InGaZnO4 in a low-density amorphous state at 5.24 g/cm³, Zn atom (bonded to 4 O at 1.95 to 2.00 Å), quenched structure 2, no defects
functional: r2SCAN
remark: such values missed their lab check; a learned potential made the glass
C_Q(⁶⁷Zn): -8.8 MHz
electric field gradient asymmetry parameter: 0.54